{"compound": "a 3-atom Au cluster on β-Si3N4(10-10) with 4.5 NH2 and 4.5 NH per nm²", "system": "unreacted with the surface", "method": "r2SCAN+rVV10", "remark": "this method missed its lab check; may include a change of the surface itself", "E(heaped or upright) − E(flat-lying) [eV]": 0.77}
{"compound": "a 5-atom In cluster on monolayer 1T-HfS2", "system": "unreacted with the surface", "method": "DFT-PBEsol", "remark": "the same calculation in r2SCAN+rVV10 missed its lab check; a larger cell may hold a lower, longer shape", "E(heaped or upright) − E(flat-lying) [eV]": 0.63}
{"compound": "3-atom Fe nanocluster on the clean (10-10) face of wurtzite-type ZnO", "system": "adsorption only, no surface reaction", "method": "rev-vdW-DF2", "remark": "the same calculation in r2SCAN+rVV10 missed its lab check; rests on an intact structure that is metastable against reacting with the surface", "E(heaped or upright) − E(flat-lying) [eV]": 0.90}
{"compound": "Re_4 on the α-cristobalite SiO2(101) surface, surface F concentration 4.9 nm⁻²", "system": "adsorption only, no surface reaction", "method": "rev-vdW-DF2", "remark": "the same calculation in r2SCAN+rVV10 missed its lab check; rests on an intact structure that is metastable against reacting with the surface", "E(heaped or upright) − E(flat-lying) [eV]": -0.03}
{"compound": "supported Rh_3 cluster on θ-TaN(0001) terminated by a complete NH layer at the next N positions", "system": "adsorption only, no surface reaction", "method": "DFT-PBEsol", "remark": "the same calculation in r2SCAN+rVV10 missed its lab check; an idealized termination", "E(heaped or upright) − E(flat-lying) [eV]": 2.89}
{"compound": "a 4-atom Pd cluster on Si(111), with one CH3 on each top Si atom", "system": "unreacted with the surface", "method": "HSE06+D3(BJ)//r2SCAN+rVV10", "remark": "the same calculation in r2SCAN+rVV10 missed its lab check; an atom lies within the surface; the lowest form lies wholly beneath the top layer; the two forms lie at unlike depths, so it's no preference of shape; the flat form isn't level", "E(heaped or upright) − E(flat-lying) [eV]": 7.25}
{"compound": "a 4-atom Mg cluster on Ru(0001), with a full layer of H in fcc hollows", "system": "unreacted with the surface", "method": "r2SCAN+rVV10", "remark": "this method missed its lab check", "E(heaped or upright) − E(flat-lying) [eV]": 0.95}
{"compound": "Mn4 on S-deficient monolayer MoS2 (freestanding, one S vacancy per 16 top S sites)", "system": "adsorption only, no surface reaction", "method": "r2SCAN+rVV10", "remark": "this method missed its lab check; its magnetic state differs between methods; the flat form isn't level", "E(heaped or upright) − E(flat-lying) [eV]": 0.09}
{"compound": "cluster of 6 Zn atoms on the bare RuAl(110) surface", "system": "adsorption only, no surface reaction", "method": "r2SCAN+rVV10", "remark": "this method missed its lab check; a larger cell may hold a lower, longer shape; the slab's magnetism may be an artefact", "E(heaped or upright) − E(flat-lying) [eV]": 1.95}
{"compound": "Mg_3 on NH-terminated TiN(111), NH filling every site of the next N layer", "system": "adsorption only, no surface reaction", "method": "RPBE", "remark": "the same calculation in r2SCAN+rVV10 missed its lab check; an idealized termination", "E(heaped or upright) − E(flat-lying) [eV]": 0.38}